| compound | system | functional | average C–Zn bond length (4 bonds of the defect C, 72-site supercell, single k-point) [Å] |
|---|---|---|---|
| ZnO | carbon on the oxygen site (C_{O}), q = 0, point group Cs | PBEsol at r2SCAN's lattice | 1.981 |